With PBEsol, we obtain for Hf2TiC3 in Immm a formation energy of -0.95 eV per atom.
With WC, we obtain for Sr<sub>2</sub>TiPbO<sub>6</sub> in Fm-3m, cubic a formation energy of -2.61 eV per atom.
Calculations on Ba<sub>2</sub>TiSnO<sub>6</sub> in Fm-3m, cubic with LDA yield a formation energy of -3.17 eV per atom.
With RPBE+D3, we obtain for La<sub>2</sub>Au<sub>4</sub>AgGa in R-3m, rhombohedral (remark: doubtful: it includes the strain energy of another functional's geometry) a formation energy of -0.71 eV per atom.
With RPBE, we obtain for alpha-NiS in P6<sub>3</sub>/mmc, hexagonal (P63/mmc symmetry prior to optimization) (remark: doubtful: it includes the strain energy of another functional's geometry) a formation energy of -0.18 eV per atom. As measured, it has a formation enthalpy of -92.8 kJ/mol (NiAs type, 298 K).
With MACE-MPA-0 (machine-learned potential), we obtain for MgBi2 in Cmcm a formation energy of -0.06 eV per atom.
With SevenNet-l3i5+D3(BJ) (machine-learned potential), we obtain for LuScO2Cl2 in P4mm (remark: doubtful: it relaxed to a cell whose proportions differ from the given one's by over 8%) a formation energy of -3.09 eV per atom.
Calculations on ThAu in Cmcm, orthorhombic with rVV10+SOC (remark: doubtful: it includes the strain energy of another functional's geometry) yield a formation energy of -0.67 eV per atom.